Simulation summary

crystal; space group; system; theory; remark; result
the gas-phase dissociation Ni(CO)3 → Ni(CO)2 + CO; -; -; ωB97M-V//ωB97X-D3(BJ); not checked against measurements; BDE at 0 K 1.28 eV
bare W(110) versus amorphous Si₃N₄ with 4.3 NH₂ and 4.3 NH per nm²; -; "initial uptake of MoCl5 after the inhibitor 3-hexyne (100 Pa; a full layer wherever it stays), 10 Pa precursor partial pressure"; transition-state theory on r2SCAN+rVV10 (no better than guessing on published processes); "this method missed its lab check on sticking probabilities; first steps on ideal surfaces, not a film's selectivity; one patch of a glass that a learned potential made; the limits are for a further step that takes 1 s or no time; the slab has a lower form; this approach missed its lab check on selectivity; uptake on Si3N4 may be too high; uptake on W(110) is rough"; "lower limit of log10 r_uptake(W(110)) − log10 r_uptake(Si₃N₄) at 250 °C -16.0; lower limit of log10 r_uptake(W(110)) − log10 r_uptake(Si₃N₄) at 400 °C -16.3; lower limit of log10 r_uptake(W(110)) − log10 r_uptake(Si₃N₄) at 550 °C -16.1; upper limit of log10(R_W(110)/R_Si₃N₄) for uptake at 250 °C 0.0; upper limit of log10(R_W(110)/R_Si₃N₄) for uptake at 400 °C -6.1; upper limit of log10(R_W(110)/R_Si₃N₄) for uptake at 550 °C -5.3"
InGaZnO4; P2/m; Zn on Ga's site, Ga and Zn ordered in rows, charge +1, spin 1, about Cs symmetry, nucleus: O with 1 Ga at 1.93 Å and 2 Zn at 2.05 to 2.08 Å, with the most spin, mean of 2 alike; DD-PBE0 on HSE06 geometries; -; "¹⁷O hyperfine coupling (Axx + Ayy + Azz)/3 -25.0 MHz; anisotropic ¹⁷O hyperfine coupling constant b (A∥ = a + 2b) -57.1 MHz; electric quadrupole interaction constant eQV_zz/h of O-17 -11.4 MHz; spin density integrated over the atom's Voronoi cell 0.740 electrons"
polar orthorhombic HfO₂; Pca2₁, no. 29; interstitial beryllium atom, at the energy minimum of the migration path; PBEsol; not checked against measurements; "relaxation volume (charge state +2, electron reservoir at the VBM) 3.7 Å^3; V_rel (q = +2, EF = CBM) 7.4 Å^3"
fluorinated (010)-oriented beta-phase Ga₂O₃, fluorine areal density 11.6×10¹⁴ cm⁻²; -; "ligand transfer F* + TiCl4 → Cl* + TiFCl3, which hands Cl to a top Ga atom (originally bonded to 3 F and 2 O; already with 1 Cl in place of as many F), cell area 1.37 nm²"; HSE06-D3(BJ)//r2SCAN+rVV10; "r2SCAN+rVV10 missed its lab check on barriers; a higher saddle may lie on the way; a lower path may exist; the ligand ends on another atom; the surface is metastable, as it has a lower form"; effective barrier including desorption, defined as the largest rise from any state to a later state 0.77 eV
4H-SiC; -; pair made of the carbon self-interstitial and an interstitial hydrogen atom, 4H polytype, charge +1, on the C site with 4 Si at 1.88 to 1.90 Å, atom: C with 1 C at 1.34 Å and 2 Si at 1.81 to 1.84 Å, bonded to the defect's own C; r2SCAN; -; ground-state Bader charge of C -1.31 e
gaseous MoO2(OH)2; -; name: dihydroxodioxomolybdenum; ωB97M-V//ωB97X-D3(BJ); -; "contribution of oxygen 2p atomic orbitals to the molecular orbital that loses an electron on vertical ionization 98 %; RMS radius of the vertically ionized orbital 1.6 Å"
cleavage of an isolated As(SH)⁻ ion into As⁻ and neutral SH; -; -; ωB97M-V//ωB97X-D3(BJ); not checked against measurements; dissociation energy (T = 0 K) 3.02 eV